Computed values

| crystal | symmetry | system | measured | functional | remark | result |
|---|---|---|---|---|---|---|
| C9H11ClN2O | P-1, triclinic | pressure: 0.5 GPa | - | SCAN+rVV10 | doubtful | m_h* (harmonic average over directions) 1.789 m_e |
| PbAs2O6 | P-31m, trigonal | pressure: 7.5 GPa | - | DFT (LDA) | - | m_h* (harmonic average over directions) 0.605 m_e |
| Zn2Cd3Te4Se | Cm, monoclinic | pressure: 1.5 GPa | - | SG4 | - | m_h* (harmonic average over directions) 0.157 m_e |
| HgS | I-4m2 | - | - | HSE03 | doubtful: the gap is so narrow that the bands may be inverted | m_h* (harmonic average over directions) 0.066 m_e |
| B3 BeS | - | biaxially strained by -1% in the (001) plane | - | DFT-r2SCAN | - | m_h* (harmonic average over directions) 0.482 m_e; energy difference ΔE with respect to the unstrained lattice 1.710 meV per atom; mean biaxial stress (tension positive) -1.837 GPa |
| Al2MgO4 spinel | - | biaxially strained by -1% in the (110) plane | - | DFT-PBEsol | - | m_h* (harmonic average over directions) 2.053 m_e; energy difference ΔE with respect to the unstrained lattice 2.551 meV per atom; mean biaxial stress (tension positive) -4.001 GPa |
| ordered GaSe0.75S0.25 | Cm, monoclinic | shear strain of +0.75% between the [010] and [100] directions | - | rev-vdW-DF2 | - | m_h* (harmonic average over directions) 0.246 m_e; energy difference ΔE with respect to the unstrained lattice 0.048 meV per atom; shearing stress (τ) 0.086 GPa |
| SnCa2Te3 | P-3m1, trigonal | - | - | MVS | - | m_h* (harmonic average over directions) 0.386 m_e |
| Pb2BiTaO6 | C2/m | -3% biaxial strain in the (100) plane, other dimensions held | - | rev-vdW-DF2 | - | m_h* (harmonic average over directions) 0.494 m_e; energy difference ΔE with respect to the unstrained lattice 27.45 meV per atom; mean biaxial stress (tension positive) -10.47 GPa |
| COTe | R3m, rhombohedral | pressure: 2 GPa | - | optB88-vdW | - | m_h* (harmonic average over directions) 1.125 m_e |
| Cs3AuGe4 | Pmmn | - | - | DFT-PBEsol | doubtful | m_h* (harmonic average over directions) 0.401 m_e |
| Ga2AlP3 | Cm | - | - | DFT (LDA) | - | m_h* (harmonic average over directions) 0.237 m_e |
| C18H16S2 | P2_1/c, monoclinic | - | - | TASK | doubtful | m_h* (harmonic average over directions) 2.930 m_e |
| N | P6_3/mmc, hexagonal | pressure: 1 GPa | - | HSE06+D3 | doubtful | m_h* (harmonic average over directions) 2.698 m_e |
| C10H5ClO3 | P-1, triclinic | - | - | r2SCAN+D3(BJ)-ATM | doubtful | m_h* (harmonic average over directions) 6.578 m_e |
| C10H6F6N2O2 | P-1 | at 4 GPa | - | r2SCAN+D4 | - | m_h* (harmonic average over directions) 2.696 m_e |
| trirutile-type Ta2MgO6 | - | biaxially strained by -3% in the (001) plane | - | DFT (LDA) | - | m_h* (harmonic average over directions) 1.743 m_e |
| TaNaO2 | P6_3/mmc, hexagonal | - | - | DFT-PBEsol | - | m_h* (harmonic average over directions) 0.630 m_e; G_H 114.0 GPa; Young's modulus (Voigt–Reuss–Hill average) 278.2 GPa; C11 412.3 GPa; C12 112.5 GPa |
| C18H14O2Se2 | P-1, triclinic | biaxially strained by -0.75% in the (010) plane | - | r2SCAN+D3(BJ) | doubtful | m_h* (harmonic average over directions) 1.329 m_e |
| GaInCdGeN4 | I-4, tetragonal | uniaxially strained by -3% along [100] | - | DFT-PBEsol | - | m_h* (harmonic average over directions) 0.264 m_e; energy difference ΔE with respect to the unstrained lattice 4.653 meV per atom; uniaxial tensile stress (negative in compression) -3.552 GPa |
| SnGe2O3 | P2_1/m, monoclinic | - | - | rev-vdW-DF2 | - | m_h* (harmonic average over directions) 0.763 m_e |
| scheelite-type WPbO4 | - | - | - | DFT-PBEsol | - | m_h* (harmonic average over directions) 1.395 m_e |
| NiPt2Ti3Si3 | P3m1, trigonal | - | - | DFT (LDA) | - | m_h* (harmonic average over directions) 1.813 m_e |
| Cd3BeMg2Te6 | P3m1, trigonal | ε_biax = -1.5% in the (0001) plane, all other strains zero | - | mBJ | - | m_h* (harmonic average over directions) 0.432 m_e |
| IrSc3O6 | R-3, rhombohedral | biaxially strained by +1% in the (0001) plane | - | DFT-PBEsol | - | m_h* (harmonic average over directions) 2.424 m_e; energy difference ΔE with respect to the unstrained lattice 1.322 meV per atom; mean biaxial stress (tension positive) 1.930 GPa |
| Sr5Ge3O8 | I4mm, tetragonal | - | - | DFT-r2SCAN | - | m_h* (harmonic average over directions) 1.038 m_e; median optical transition energy 6.213 eV |
| ScKSeTe | R3m, rhombohedral | - | - | DFT-r2SCAN | - | m_h* (harmonic average over directions) 0.358 m_e |
| 2H delafossite AlAgO2 | - | - | - | DFT-PBEsol | doubtful: two programs disagree under PBEsol | m_h* (harmonic average over directions) 3.545 m_e |
| GaN | R3m, rhombohedral | lattice fixed to that of AlN | unstrained GaN (P63mc): hole mass = 0.6 m_e (300 K) | DFT-r2SCAN | - | m_h* (harmonic average over directions) 0.478 m_e |
| ordered In0.75Ga0.25Se | P3m1, trigonal | uniaxially strained by -1.6% along [11-20] | - | rev-vdW-DF2 | doubtful: the gap is so narrow that the bands may be inverted | m_h* (harmonic average over directions) 0.086 m_e |
| C6H18Cr2N12 | R-3 | -0.8% uniaxial strain along [1-100] | - | DFT-HSE06 | doubtful | m_h* (harmonic average over directions) 6.041 m_e |
| ordered HfS1.5Se0.5 | C2/m, monoclinic | - | - | rev-vdW-DF2 | - | m_h* (harmonic average over directions) 0.317 m_e |